DFT results

crystal; space group; case; theory; energy of substitution [eV]
HfZrTi2N4; Pmmm, No. 47; substitutional Nb impurity at the Zr site, sublattice concentration 1/4; MACE-MPA-0 (machine-learned potential); 1.16